First-principles data

When rock-salt yttrium mononitride in Fm-3m, #225 (+3.6% shear strain between [001] and [110]) is calculated with rVV10, the computed energy gap is 0.16 eV. Experiment gives unstrained YN (Fm-3m) a band gap of 1.5 eV.